Computed values

Formula & Symmetry & Theory & Remark & Formation energy [eV per atom] \\
\hline
AgCuAl6 & Fm-3m & PET-OMAD-S (machine-learned potential) & - & 0.01 \\
Na2NiSnTe4 & I-4 & r2SCAN+rVV10 & - & -0.46 \\
K2Pd3Te4 & Fmmm & r2SCAN & - & -0.71 \\
Sc3CoAl3Si2 & P-62m & TM & - & -0.77 \\
B2PBi & R3m & PET-OMAD-S (machine-learned potential) & - & 0.40 \\
Mg2Zn3CdSe2Te4 & C2 & r2SCAN & - & -0.81 \\
Mg2NH & R-3m & PET-MAD-S 1.6+D3(BJ) (machine-learned potential) & - & -0.67 \\
La3CAs & Pm-3m & MS1 & - & -0.51 \\
Ti3Mo2Cu & P4/mmm & OFR2 & - & -0.10 \\
AgFe2IO6 & R3 & r2SCAN+rVV10 & - & -0.99 \\
Rb2ZnGeSe4 & I-42m & PET-MAD-S 1.6 (machine-learned potential) & - & -0.98 \\
HfTaPd10 & C2/m & mBEEF & doubtful: it includes the strain energy of another functional's geometry & -0.55 \\